Calculated properties

ReNb2 (P-3m1, No. 164) by r2SCAN => V/N 16.6 Å^3/atom